Calculated properties

BaFe2SnO6 (R3, rhombohedral) / rigid-ion Morse (force field) / frequency of the lowest Γ-point optical mode (negative values denote imaginary frequencies): 115.5 1/cm